First-principles data

Within r²SCAN+rVV10, orthorhombic Na5VS4Cl2 (space group Amm2) is found to have a frequency of the lowest Γ-point optical mode of 71 1/cm, a highest optical phonon frequency for q → 0 including the nonanalytic term of 511 1/cm and a mean wavenumber of the polar vibrational modes of 137 1/cm.

orthorhombic silver iodide (space group Cmcm) was studied in r2SCAN, where its hole effective mass in the heaviest direction equals 2.63 m_e, its DOS effective mass md* for holes equals 0.71 m_e, its separation ΔE between the top valence band and the next lower band at the hole band edge equals 0.49 eV and its smallest separation ΔE_min to the next band for near-edge hole states equals 0.36 eV.

Within r2SCAN, NaCaSb (space group F-43m) is found to have an E_f of -0.96 eV per atom.

orthorhombic CsHBrCl (space group Ima2) was studied in HSE06, where its calculated smallest valence-to-conduction band separation at the same k-point equals 5.86 eV.

AgMgScCl6 (space group P312) was studied in r²SCAN+rVV10, where its E_f equals -1.99 eV per atom.

Ga2GeS4 (space group P2) was studied in HSE06, where its calculated smallest valence-to-conduction band separation at the same k-point equals 2.57 eV.

Within r²SCAN+rVV10, tetragonal ordered HgBr0.5Cl0.5 (space group I4mm) is found to have a frequency of the highest phonon mode at Γ without the non-analytical term correction (NAC) of 250 1/cm, a phonon frequency ω of the strongest Raman-active mode with 150 < ω < 450 cm⁻¹ of 250 1/cm, an absolute Raman efficiency of the dominant line in the 150–450 cm⁻¹ window of 1250.3 10⁻⁹ per cm and steradian, a total Raman scattering efficiency in the 150–450 cm⁻¹ range (excluding LO modes) of 1378.1 10⁻⁹ per cm and steradian and an integrated intensity of the strongest Raman peak between 150 and 450 cm⁻¹ relative to the whole spectrum of 20 %.

Within HSE06, tetragonal zinc gallate (space group I-42d) is found to have a calculated smallest valence-to-conduction band separation at the same k-point of 3.79 eV.